Simulation summary

formula & system & method & remark & out-of-plane ΔP at 1 MV/cm (softer polarity) [μC/cm2] & out-of-plane energy storage density at 1 MV/cm (softer polarity) [J/cm³] \\
\hline
Be-substituted rocksalt MgO (4 Be_Mg per 16-f.u. cell) & one quasi-random cell, (001) film at -1% biaxial strain, space group P1, pseudocubic axes a ≤ b, single domain at 0 K and fixed strain & r²SCAN+rVV10 with PBEsol's Born charges and ε∞ & not checked against measurements; r2SCAN+rVV10 missed a lab check of how strain shifts anatase's soft mode; r2SCAN+rVV10 misses the rise in permittivity seen in real (Be,Mg)O films & 0.86 & 0.44 \\
rutile-phase TiO$_{2}$ containing 1 Mg in place of Ti and 1 vacant O site per 8 formula units & most energetically favorable configuration examined, (001) film with 0% biaxial misfit strain, symmetry Cm, ideal rutile parent-cell axes a ≤ b, constant-strain monodomain response at 0 K & DFT-PBEsol & the same calculation in r2SCAN+rVV10 missed its lab check; the cell is polar, so this may be a frozen ferroelectric's response; r2SCAN+rVV10 missed a lab check of how strain shifts anatase's soft mode; undoped rutile TiO2 comes out much too soft & 10.66 & 4.98 \\
TiO$_{2}$ in the rutile structure with Zr occupying 1 of the Ti sites in 8 formula units & single-domain (101) layer strained to match SnO$_{2}$ in plane, P1 symmetry, axes labeled as in ideal rutile, cell shape and volume fixed, T = 0 K & DFT-PBEsol & the same calculation in r2SCAN+rVV10 missed its lab check; for one orientation of the dopants; the cell is polar, so this may be a frozen ferroelectric's response; r2SCAN+rVV10 missed a lab check of how strain shifts anatase's soft mode; undoped rutile TiO2 comes out much too soft & 11.26 & 5.61 \\
anatase-phase TiO$_{2}$ in which hafnium replaces 1 of the titanium atoms in 8 formula units & (101) film at -2% biaxial strain, space group Cm, the ideal anatase cell's axes, single domain at 0 K and fixed strain & r²SCAN+rVV10 with PBEsol's Born charges and ε∞ & this method missed its lab check; r2SCAN+rVV10 missed a lab check of how strain shifts anatase's soft mode & 6.21 & 3.21 \\
rutile TiO2 with 2 Al for Ti and 1 O vacancy in 8 formula units & lowest arrangement found, (001) film clamped to the lattice of RuO2, space group Cm, the ideal rutile cell's axes a ≤ b, single domain at 0 K and fixed strain & r²SCAN+rVV10 with PBEsol's Born charges and ε∞ & this method missed its lab check; r2SCAN+rVV10 missed a lab check of how strain shifts anatase's soft mode; undoped rutile TiO2 comes out much too soft & 5.69 & 2.85 \\
rutile TiO2 & (101) film strained 50% of the way to the lattice of MoO2, space group P1, the ideal rutile cell's axes, single domain at 0 K and fixed strain & DFT-PBEsol & the same calculation in r2SCAN+rVV10 missed its lab check; seems to include a switch that may be irreversible; r2SCAN+rVV10 missed a lab check of how strain shifts anatase's soft mode; undoped rutile TiO2 comes out much too soft & 38.41 & 16.49 \\
rutile-phase TiO$_{2}$ containing 2 Al in place of Ti and 1 vacant O site per 16 formula units & lowest-energy ordering sampled, (100) thin film, biaxial misfit strain of +2%, P1 structure, undistorted rutile axes, clamped single domain at 0 K & DFT (LDA) & the same calculation in r2SCAN+rVV10 missed its lab check; the rutile cell can't hold a distortion that may lower it; the cell is polar, so this may be a frozen ferroelectric's response; r2SCAN+rVV10 missed a lab check of how strain shifts anatase's soft mode; undoped rutile TiO2 comes out much too soft & 6.73 & 3.39 \\
Zr-alloyed SrTiO$_{3}$ perovskite with 1 Zr on the Ti sublattice per 4 formula units & (111) film at -2% biaxial strain, space group P1, pseudocubic axes a ≤ b ≤ c, single domain at 0 K and fixed strain & r²SCAN+rVV10 with PBEsol's Born charges and ε∞ & this method missed its lab check; for one orientation of the dopants; seems to include a switch that may be irreversible; the cell is polar, so this may be a frozen ferroelectric's response; r2SCAN+rVV10 missed a lab check of how strain shifts anatase's soft mode; omits the quantum motion that keeps real SrTiO3 non-polar & 27.73 & 3.64 \\